Computed values

Q: What does harmonic transition-state theory on optB88-vdW//rev-vdW-DF2 give for the reaction cyclo[C(O)CCH2CHCCCH2CH2]* → cyclo[CCCH2CH2CCCH2CH]* + O* on Ir(100) (remark: the same calculation in rev-vdW-DF2 missed its lab check on barriers)?
A: The log10 of the forward rate constant in s⁻¹ at 200 °C is -0.7, the log10 of the forward rate constant in s⁻¹ at 300 °C is 1.7, the log10 of the forward rate constant in s⁻¹ at 400 °C is 3.5 and the log10 of the site-normalized backward rate constant in s⁻¹ at unit coverages, 300 °C is 2.0.